Calculated properties

InP (F4̄3m, no. 216), substitutional Ge on the P site at the In-core 90° Shockley partial, Burgers vector 1/6⟨112⟩, line along ⟨110⟩, glide plane (111), core structure: glide set, with the double-period reconstruction, one defect per 16.7 Å of line
functional: DFT (r2SCAN)
distance from Ge to its nearest atom (at the core, charge +1): 2.60 Å
Löwdin charge of Ge (at the core, charge +1): -0.30 e
distance of its best site from the core's centre (charge +1): 0.3 Å
excess Voronoi volume of its best site in the clean core (charge +1): 0.9 %